| compound | symmetry | theory | energy of mixing from Sr2RuH6 and Ca2RuH6 in the Fm-3m structure [meV/atom] |
|---|---|---|---|
| SrCaRuH6 | F-43m | RPA@r2SCAN | 10.17 |